Simulation summary

| Compound | Case | Functional | Remark | Result |
|---|---|---|---|---|
| the reaction CHNH2* → CHNH* + H* on Co/Si-terminated CoSi(100) | - | optB88-vdW//rev-vdW-DF2 | the same calculation in rev-vdW-DF2 missed its lab check | activation barrier from the adsorbed reactant 1.12 eV |
| amorphous HfO2 with 6.7 OH/nm² | (cyclopentadienyl)tris(dimethylamido)hafnium adsorbed on a full inhibitor layer of aniline (bound by aniline + OH* → C6H6N* + H2O; 4.2 per nm²), less one molecule per cell,, A = 1.19 nm², P = 10 Pa | transition-state theory on HSE06-D3(BJ)//r2SCAN+rVV10 | not checked against measurements; one patch of a glass that a learned potential made; with estimated vibrations | log10 of the equilibrium fractional coverage by the intact molecule, ignoring reactions (250 °C) -7.5 |